Computed values

Q: What does harmonic transition-state theory on r2SCAN+rVV10//rev-vdW-DF2 give for the reaction AlH3(N(CH3)3)* → AlH2(N(CH3)3)* + H* on Al/Ni-terminated NiAl(110) precovered with 22.4 Ni per nm² (surface cell area 0.94 nm²) (remark: the same calculation in rev-vdW-DF2 missed its lab check on clean surfaces' barriers; a bond is so stretched that an adsorbate may be little more than its pieces; may include the slab's own magnetism; an adsorbed state may be short-lived; it may split as it lands; may be too fast, as any rise to the separated fragments isn't counted)?
A: The log10 of the forward rate constant in s⁻¹ at 200 °C is 12.8, the log10 of the forward rate constant in s⁻¹ at 300 °C is 12.9 and the log10 of the forward rate constant in s⁻¹ at 400 °C is 12.9.

Q: What does r2SCAN + spin-orbit coupling give for C14 HfAl2 (space group P63/mmc) (r2SCAN structure)?
A: The areal ballistic conductance for transport normal to the (0001) plane is 0.147 ×10¹⁵ S/m², the areal ballistic conductance for transport normal to the (10-10) plane is 0.155 ×10¹⁵ S/m², the areal ballistic conductance for transport normal to the (11-20) plane is 0.159 ×10¹⁵ S/m² and the areal ballistic conductance for transport normal to the (10-11) plane is 0.160 ×10¹⁵ S/m².